First-principles data

compound, symmetry, case, functional, remark, substitution energy [eV]
α′-Ga2S3, Cc, "Cd_Ga center (site 2 of 2), 1/12 substitution", DFT-r2SCAN, -, 1.44
BeCd4Te5, Cm, "Se substituting for Te (next to 1 Be), 1 in 15", BEEF-vdW, doubtful: it includes the strain energy of another functional's geometry, -0.40